First-principles data

compound & symmetry & theory & remark & ΔH$_{f}$ [eV per atom] & experiment \\
\hline
platinum(II) sulfide & R3m, no. 160 & rSCAN & doubtful: it includes the strain energy of another functional's geometry & -0.15 & PtS (cooperite, P42/mmc): formation enthalpy = -81.6 kJ/mol \\
Ca$_{4}$Sn$_{2}$SeS$_{7}$ & Pm, no. 6 & SevenNet-0 (machine-learned potential) & - & -1.36 & - \\
Lu$_{3}$SeP$_{2}$ & Immm, no. 71 & WC & - & -1.75 & - \\
ordered In$_{0.5}$Ga$_{0.5}$Bi & I-42d, no. 122 & r²SCAN+SOC & - & -0.03 & - \\
CaPd$_{2}$PAs & I4mm, no. 107 & HSE06 & doubtful: it includes the strain energy of another functional's geometry & -0.92 & - \\
BaSeBr & Immm, no. 71 & SevenNet-0 (machine-learned potential) & - & -1.89 & - \\
W2Mo4Co3Ru & Amm2 & r²SCAN+rVV10 & - & 0.13 & - \\
CaSb$_{2}$S$_{4}$ & R-3m, no. 166 & PBEsol+D3 & - & -0.93 & - \\
RbK2P & Fm-3m & r2SCAN & - & -0.31 & - \\
W4MoC5 & Amm2 & r2SCAN & - & -0.23 & - \\
Mo$_{2}$P$_{3}$ & P-6m2, no. 187 & vdW-DF & - & -0.48 & - \\
Cd$_{3}$HgSb$_{4}$P$_{4}$ & R3m, no. 160 & HSE06 & - & 0.18 & - \\
Sr$_{2}$Ge$_{3}$Al$_{5}$ & P-4m2, no. 115 & PBEsol & - & -0.25 & - \\
ZrFe$_{4}$Au & F-43m, no. 216 & MACE-MPA-0 (machine-learned potential) & - & -0.17 & - \\
InGa$_{4}$As$_{4}$Sb & Cm, no. 8 & PBEsol & - & -0.24 & - \\
CaMgSe2 & R3m & PBEsol & - & -1.57 & - \\